{"compound": "gallium(III) nitride", "system": "In_{Ga}-Mn_{Ga} pair, charge +1, spin 3/2, about C1 symmetry, nucleus: Ga with 4 N at 1.93 to 2.01 Å, 3.18 Å from the atom with the most spin", "method": "r²SCAN on HSE06 geometries", "quadrupole coupling eQVzz/h of ⁶⁹Ga [MHz]": 16.8, "net spin on the atom (in its Voronoi cell) [electrons]": 0.008}